Calculations on substitutional Ge on an Ga site with added H near the amorphous SiO<sub>2</sub>/amorphous InGaZnO<sub>4</sub> interface (distance from interface 1 into the amorphous InGaZnO<sub>4</sub>: 2.5 Å) with HISS (remark: one site in one model; not checked against measurements) yield a defect passivation energy, H<sub>2</sub> molecule reference, mid-gap Fermi level of amorphous InGaZnO<sub>4</sub> (negative = energy released) of -1.65 eV. Calculations on O-deficient site (V_O) with added H close to the a-Al<sub>2</sub>O<sub>3</sub>/a-InGaZnO<sub>4</sub> interface (distance from interface 1 into the amorphous InGaZnO<sub>4</sub>: 6.4 Å) with HSE06 (remark: one site in one model; the defect moves or rebonds away from this site; a lower structure may be missing; the passivant doesn't stay bonded at the defect; includes a wider rearrangement of the stack; not checked against measurements) yield a defect passivation energy, H<sub>2</sub> molecule reference, mid-gap Fermi level of amorphous InGaZnO<sub>4</sub> (negative = energy released) of -1.93 eV.